DFT results

r2SCAN+rVV10 run on bare Ru(0001), tetrakis(dimethylamido)zirconium adsorbed, 1.01 nm² cell (remark: crowded by its periodic images) finished: d_min(Zr_molecule–Ru_surface) = 2.85 Å, d_min(N_molecule–Ru_surface) = 2.22 Å, relative lengthening of the molecule's most elongated Zr-N bond upon adsorption = 5 %, sum of the Bader net atomic charges over the adsorbed molecule = -0.02 e